Calculated properties

monoclinic KHI$_2$ (C2/c, #15) / r2SCAN+D3(BJ)-ATM / calculated smallest direct gap: 4.527 eV
CsNaSeF6 (P312), -1% biaxial strain in the (0001) plane / TM / calculated energy gap: 4.5 eV
tetragonal NaLaVO$_4$ (P4/nmm, #129), ε_[001] = -1.5%, uniaxial / PBEsol (remark: not the ground state; without LO-TO splitting) / highest optical phonon frequency at Γ: 890 cm⁻¹
trigonal Na$_2$MnO$_2$ (P$\bar{3}$m1, #164) / r²SCAN / ΔE$_f$: -1.5 eV per atom
hexagonal NbIr$_3$ (P6$_3$/mmc, #194) / HSE06 (remark: doubtful) / density of electronic states g(E) within roughly 0.2 eV on either side of the Fermi level: 0.268 states/eV per atom
NaCdCl3 (Pm-3m) / CHGNet 0.3.0 (machine-learned potential) (remark: without LO-TO splitting) / highest optical phonon frequency at Γ: 211 cm⁻¹
cubic ZrPdAuSn (F$\bar{4}$3m, #216), at the lattice parameters of ZrPdCuSn / HSE06 / density of electronic states g(E) within roughly 0.2 eV on either side of the Fermi level: 0.276 states/eV per atom
monoclinic CaLaN$_4$ (C2, #5) / HSE06 / calculated energy gap: 0.0 eV